Simulation summary

glassy In$_{2}$O$_{3}$, In atom (bonded to 5 O and 1 H; to 6 O without the defect; 2.03 Å from the defect) at an O vacancy holding one H (charge +1; as H on metal; the missing O was bonded to 4 In; nearest metals In at 2.0 Å, In at 2.1 Å, In at 2.4 Å, In at 2.4 Å and In at 3.7 Å) by r2SCAN meta-GGA (remark: not checked against measurements; a learned potential made the glass; without the cell's charged background, about 0.2 eV higher per unit of positive charge; with the core hole its sign may differ) -> initial-state In 1s core-level shift (CLS) from the mean In binding energy in the defect-free film 0.51 eV, ΔE$_{B}$(In 1s, initial state) with respect to the same site in the defect-free cell 0.41 eV
a-InGaZnO (In:Ga:Zn = 3:1:2), In atom (bonded to 5 O; 3.37 Å from the defect) at interstitial H (charge -1; as H on metal; nearest metals Zn at 1.7 Å, Ga at 1.8 Å, In at 2.6 Å, Ga at 3.2 Å and Zn at 3.2 Å) by r2SCAN meta-GGA (remark: not checked against measurements; a learned potential made the glass; usually not the lowest form at this charge; without the cell's charged background, about 0.2 eV higher per unit of positive charge; with the core hole its sign may differ) -> initial-state In 1s core-level shift (CLS) from the mean In binding energy in the defect-free film -0.34 eV, ΔE$_{B}$(In 1s, initial state) with respect to the same site in the defect-free cell -0.25 eV